DFT results

Q: What does r2SCAN meta-GGA give for the ordered Mg0.5Hg0.5Se (11-20) surface (R3m) (film 4.3 angstroms in thickness)?
A: The calculated lowest direct bandgap is 2.315 eV.

Q: What does HSE06@PBE give for a sheet of SnGeS2 (P21/m) (1 layer)?
A: The calculated lowest direct bandgap is 2.018 eV.

Q: What does PBE+D3(BJ) give for an atomically thin sheet of InGaSSe (R3m) (layer count 1)?
A: The calculated lowest direct bandgap is 2.011 eV.

Task: estimate the HSEsol result for Pb4Se3Te (C2/m).
Answer: calculated lowest direct bandgap 0.733 eV

Task: estimate the PBE0@PBE result for the (110) surface of zinc-blende AlP (F-43m) (11.7 Å film).
Answer: calculated lowest direct bandgap 3.137 eV
In experiments on bulk AlP (zincblende, F-43m), the smallest direct gap is 3.62 eV (298 K).

Task: estimate the HSE06@PBE result for a (001) thin film of MgO (~8 Å thick, outermost Mg replaced by Cd).
Answer: calculated lowest direct bandgap 3.130 eV

Task: estimate the HSE06@PBE result for Bi2Te3 (R-3m).
Answer: calculated lowest direct bandgap 0.514 eV
As measured, Bi2Te3 (R-3m) has a smallest direct gap of 0.18 eV.

Task: estimate the HSE06@PBE result for SrCaSn (Pnma).
Answer: calculated lowest direct bandgap 0.595 eV

Q: What does r²SCANh give for the HgSnCO (11-20) surface (R3m) (film 10.9 angstroms in thickness)?
A: The calculated lowest direct bandgap is 1.038 eV.

Q: What does vdW-DF-cx give for a (10-11) thin film of CaZn2Sb2 (~14 Å thick, outermost Zn replaced by Sn)?
A: The calculated lowest direct bandgap is 0.494 eV.

Task: estimate the PBE0@PBE result for ZrS2 (P21/c).
Answer: calculated lowest direct bandgap 2.583 eV

Q: What does DFT (PBE) give for Ba6SiGeI4 (Fdd2)?
A: The calculated lowest direct bandgap is 0.242 eV.

Q: What does DFT (PBEsol) give for the (010) surface of diaspore (HAlO2) (Pnma) (4.3 Å film)?
A: The calculated lowest direct bandgap is 3.907 eV.

Q: What does HSE06@PBE give for the CuPt-type In0.5Al0.5P (11-20) surface (film 10.1 angstroms in thickness)?
A: The calculated lowest direct bandgap is 2.122 eV.
In the lab, In0.5Al0.5P (alloy, F-43m) shows a smallest direct gap of 2.61 eV (film, 6e+17 carriers per cm³, p-type cladding layer in laser structure, photoreflectance).

Q: What does DFT-LDA give for Sb2S3 (R-3m) (remark: doubtful: the gap is so narrow that the bands may be crossed or inverted)?
A: The calculated lowest direct bandgap is 0.117 eV.
As measured, Sb2S3 (Pnma) has a smallest direct gap of 1.72 eV (single crystal, optical absorption).

Task: estimate the DFT (PBE) result for the (0001) surface of α-quartz GeO2 (P3221) (19.0 Å film).
Answer: calculated lowest direct bandgap 3.542 eV
As measured, bulk GeO2 (hexagonal, quartz type, P3121) has a band gap of 6.6 eV.